Simulation summary

- rock salt titanium carbide, pressure: 2.5 GPa: MACE-MPA-0 (machine-learned potential) (remark: without LO-TO splitting) highest zone-center phonon 471 cm-1